Calculated properties

We ran SevenNet-0 (machine-learned potential) on Pb2SnSr3Ba3Ge3 (space group C2, No. 5) and found that its isotropic shear modulus μ (Hill approximation) is 12.06 GPa, its E_VRH is 31.89 GPa, its Poisson's ratio (Voigt–Reuss–Hill average) is 0.322, its speed of sound (longitudinal, polycrystalline) is 2.903 km s⁻¹, its transverse acoustic velocity vT in polycrystalline form is 1.489 km s⁻¹ and its Debye temperature ΘD from the average sound velocity is 150.0 K. When orthorhombic strontium tin oxide (space group Pnma, No. 62) ([001], [010] shear strain component = +1.8%) is calculated with r2SCAN+D3(BJ)-ATM, the hole conductivity effective mass (directional harmonic mean) is 1.858 m_0, the strain energy is 1.200 meV/atom and the shear component of the stress tensor is 1.620 GPa. When Ga3In3P2As4 (space group P3m1, No. 156) is calculated with r2SCAN meta-GGA, the enthalpy of formation is -0.4 eV atom⁻¹. We ran DFT (PBEsol) on V3Cr5 (space group Im-3m) and found that its mean density of states in a window of roughly ±0.2 eV centred on EF is 0.615 states/eV per atom. We ran GW (G0W0@PBE) on scheelite-type rubidium perrhenate and found that its computed minimum direct band gap is 7.217 eV. We ran r2SCAN meta-GGA on MoTaV4Zr2Ge4 (space group I4mm, No. 107) (same cell size and shape as Zr2Ti4TaMoGe4) and found that its C33 is 262.9 GPa, its C44 is 72.61 GPa, its Poisson's ratio (Voigt–Reuss–Hill average) is 0.290, its speed of sound (longitudinal, polycrystalline) is 5.316 km s⁻¹, its transverse acoustic velocity vT in polycrystalline form is 2.892 km s⁻¹ and its Debye temperature ΘD from the average sound velocity is 374.6 K. We ran OFR2 on Cd4SSe2Te (space group P4/mmm) and found that its mean density of states in a window of roughly ±0.2 eV centred on EF is 0.139 states/eV per atom. We ran MACE-MPA-0 (machine-learned potential) on MgLaPO (space group R-3m, No. 166) and found that its C44 is 58.18 GPa, its Poisson's ratio (Voigt–Reuss–Hill average) is 0.275, its speed of sound (longitudinal, polycrystalline) is 5.945 km s⁻¹, its transverse acoustic velocity vT in polycrystalline form is 3.311 km s⁻¹ and its Debye temperature ΘD from the average sound velocity is 407.1 K.